Computed values

1. amorphous HfO$_{2}$ surface with an OH density of 6.7 nm⁻², reaction O-H* + ZrCp(NMe2)3 → O-Zr(C5H5)(NMe2)2* + HNMe2 (ZrCp(NMe2)3 = (cyclopentadienyl)tris(dimethylamido)zirconium) at a full inhibitor layer of aniline (bound by aniline + OH* → C6H6N* + H2O; 4.2 per nm²), 1.19 nm² periodic slab, gas held at 10 Pa: transition-state theory on rev-vdW-DF2//r²SCAN+rVV10 (remark: not checked against measurements; a surface atom is drawn up, over an unknown barrier; from a constrained structure, not a true saddle; one patch of a glass that a learned potential made; with estimated vibrations) Arrhenius activation energy E$_{a}$ with the adsorbed state as initial state, T = 250 °C 2.07 eV, log10[k(250 °C)/s⁻¹] for the adsorbed precursor state reacting -10.2, log10(k$_{rev}$/s⁻¹) at 250 °C 11.5, decadic logarithm of the reaction probability per incident molecule at 250 °C -24.0